[r²SCAN] Sr2AuSb (strontium gold antimonide) in Fm-3m: formation energy = -1.07 eV per atom
[r²SCAN] Fe3Rh4Ge (iron rhodium germanide) in P4/mmm: formation energy = -0.31 eV per atom
[r²SCAN] Mg-Mn-Rh compound Mg5MnRh6 in Cmmm: formation energy = -0.47 eV per atom
[r2SCAN+rVV10] CaY2O4 (calcium yttrium oxide) in Fd-3m: formation energy = -3.68 eV per atom
[r²SCAN] U-Ni-Ga compound UNiGa in P-62m: formation energy = -0.41 eV per atom
[r2SCAN+rVV10] LuCoC2 (lutetium cobalt carbide) in Amm2: formation energy = -0.40 eV per atom
[r²SCAN] Sc3Fe7B2 in R-3m: formation energy = -0.26 eV per atom
[r2SCAN+rVV10] Y-Pd-Sn compound YPd5Sn in Pnma: formation energy = -0.63 eV per atom
[r²SCAN] CaNiGe2 in Cmcm: formation energy = -0.57 eV per atom
[r2SCAN+rVV10] Pb15OsTe24 in P1: formation energy = -0.25 eV per atom
[r²SCAN] GaSrGeH in P3m1: formation energy = -0.59 eV per atom
[r²SCAN] W15InB16 (tungsten indium boride) in C2: formation energy = -0.24 eV per atom
[r2SCAN+rVV10] SrCd3O4 (strontium cadmium oxide) in Pm-3m: formation energy = -1.70 eV per atom
[r2SCAN+rVV10] CeRhIn4Sb (cerium rhodium indium antimonide) in P4/mmm: formation energy = -0.59 eV per atom
[r²SCAN] Gd-Ni-Al compound GdNiAl4 in Cmcm: formation energy = -0.57 eV per atom
[r²SCAN] Ho8Cu9Pb7 in Fmm2, no spin: formation energy = -0.41 eV per atom
[r2SCAN+rVV10] Mg-Zr-Os compound MgZr3Os2 in P4/mmm: formation energy = -0.36 eV per atom
[r2SCAN+rVV10] ordered In0.5Al0.5N in Pmc21: formation energy = -0.88 eV per atom
[r²SCAN] Fe5B3 (iron boride) in I4/mcm: formation energy = -0.24 eV per atom
[HSEsol] NbBi7Si8O28 in P1: formation energy = -2.23 eV per atom
[HSE] MgAg2SiSe4 in I-42m: formation energy = -0.63 eV per atom
[r2SCAN+rVV10] Y2Zr3Si4 (yttrium zirconium silicide) in P41212: formation energy = -0.96 eV per atom
[r2SCAN+rVV10] ordered In0.5Al0.5Sb in I-42d: formation energy = -0.22 eV per atom
[r2SCAN+rVV10] La2MgSb4 in P-4m2: formation energy = -0.99 eV per atom